With PBEsol, we obtain for the band of the O-H stretch of hydrogen-bonded OH bonded to Si (one mode per cell) at the reacting site before the step O-Ru(C5H5)* + HCOOH → O-Ru(O2CH)* + CpH (earlier: RuCp2 binds at O-H and loses Cp as CpH) on low-cristobalite SiO₂(101) (single-silanol coverage: 4.9 nm⁻²) (in-plane cell area of 1.6 nm²) (remark: not checked against measurements; rough, from few k-points) an infrared intensity (per cell, summed over both in-plane directions) of 1500 km/mol.